Formula & Theory & Equivalent oxide thickness [nm] \\
\hline
threefold N beside Nb in HfO2, 2 nm on 1.17 nm of SiO2 with a dipole of +0.2 V & DFT (PBEsol) & 1.62 \\